Simulation summary

Within HSE06 (relaxed in HSE06), a single F-for-O substitution in a low-density model of amorphous InGaZnO₄ at 4.75 g/cm³ (O site, defect-free cell: d(O–Ga) = 1.88 Å, d(O–Zn) = 2.01 Å, d(O–In) = 2.26, 2.45 Å) (remark: a learned potential made the glass; not checked against measurements; one site in one model; includes a lasting rearrangement of the glass) is found to have a Fermi level, counted upwards from the conduction band minimum, at which the ion takes two electrons and parts into a neutral O vacancy and a distant ion (charge +1) of 0.52 eV.